{"formula": "Pd3Bi2S2", "sg": "No. 199", "case": "antimony at the bismuth position, 1 in 8", "xc": "r²SCAN+SOC", "electronic DOS in a window of about ±0.4 eV centered on the Fermi energy [states/eV per atom]": 0.300}
{"formula": "Ti2As", "sg": "No. 62", "case": "(001) surface, 4.1 Å film", "xc": "PBEsol", "electronic DOS in a window of about ±0.2 eV centered on the Fermi energy [states/eV per atom]": 1.461}
{"formula": "NaTlO2", "sg": "No. 141", "xc": "PBEsol", "formation enthalpy [eV per atom]": -1.10}
{"formula": "Pb4Cd2S3Se3", "sg": "No. 12", "xc": "MS1", "direction-averaged hole mass m_h (harmonic mean) [m₀]": 0.246}